r²SCAN+U run on RbIn2PuBr6 in No. 146 finished: volume per atom = 40.7 Å³ per atom
r²SCAN+U run on Ra2CuHgO4 in No. 123 finished: calculated bandgap = 0.83 eV
r2SCAN run on Ba2Zn2As2O in No. 12 finished: n(Ba 5p) per atom summed over filled states = 5.9, normalized first moment of the occupied Ba 5p projected density of states about the VBM = -13.28 eV, n(Zn 3d) per atom summed over filled states = 10, normalized first moment of the occupied Zn 3d projected density of states about the VBM = -6.87 eV, n(As 4s) per atom summed over filled states = 1.8, normalized first moment of the occupied As 4s projected density of states about the VBM = -10.16 eV
r²SCAN+rVV10 run on C12H7ClFN3 in P-1 finished: formation energy per atom = -0.04 eV atom⁻¹
r2SCAN run on A15 Ti3Sb finished: D(EF) with spin-orbit interaction = 0.63 per eV per atom
r2SCAN run on WMo15 in No. 65 finished: first-neighbor distance r(Mo–Mo) = 2.73 Å, shortest W–Mo bond length = 2.73 Å
r2SCAN run on Na4Ce3PmS8 in No. 166 finished: volume per atom = 24.7 Å³ per atom
r²SCAN+U run on Fe2PaTiO6 in No. 1 finished: density of states effective mass for electrons = 17 m_0, effective density of states in the conduction band at 300 K = 1.8e+21 cm^-3, energy separation to the next conduction band of the same spin = 0.27 eV, energy separation to the opposite-spin conduction band minimum = 0.09 eV, mh* = 11 m_0, hole density-of-states effective mass = 6.8 m_0
r2SCAN run on Ti4SnBiN2 in No. 187 finished: unscreened Drude plasma energy = 4.94 eV, smallest principal Drude plasma energy ħω_p = 3.01 eV, lowest-energy plasmon = 15.51 eV, quasi-static Q_LSPR (−ε1/ε2) at 633 nm = 0.16, percentage of solar radiation absorbed by an opaque slab = 40 %, fraction of daylight transmitted by a 10-nm-thick film = 27 %
HSE06 run on AgHI in No. 12 finished: calculated minimum direct band gap = 3.25 eV, calculated band gap including spin-orbit coupling = 2.93 eV, calculated SOC-corrected minimum direct gap = 2.93 eV
r2SCAN run on BaCu2H4 in No. 9 finished: effective mass of holes at 14° to the ab-plane normal = 0.75 m_0, effective mass of holes at 14° to the a-axis = 0.97 m_0, hole mass along the b-axis = 2.4 m_0
r2SCAN run on Y3Rh4Si4 in No. 71 finished: average net Bader charge per Y atom = 1.79 e, average net Bader charge per Rh atom = -1.35 e, average net Bader charge per Si atom = 0.01 e
r2SCAN run on YbAs2O6 in P-31m finished: n(Yb 5d) per atom summed over filled states = 0.8, DOS-weighted average of E − EF over occupied Yb 5d states = -7.11 eV, n(Yb 4f) per atom summed over filled states = 13.7, DOS-weighted average of E − EF over occupied Yb 4f states = -0.37 eV, n(As 4s) per atom summed over filled states = 0.8, DOS-weighted average of E − EF over occupied As 4s states = -13.54 eV
r2SCAN run on HfPd2Zn3 in P4mm finished: μ_Hf = 0.23 Bohr magnetons
r2SCAN run on BaNiCuSi in No. 186 finished: plasma frequency = 4.63 eV, vF,rms = 5.93 ×10⁵ m/s, ρ0λ product = 14.9 ×10⁻¹⁶ Ω m², smallest intraband plasma frequency = 1.51 eV, maximum plasma frequency = 5.57 eV, figure of merit ρλ along the optimal transport axis = 10.5 ×10⁻¹⁶ Ω m²
r2SCAN run on Ag3Zn4Al4 in No. 2 finished: average net Bader charge per Ag atom = -0.74 e, average net Bader charge per Zn atom = -0.16 e, average net Bader charge per Al atom = 0.71 e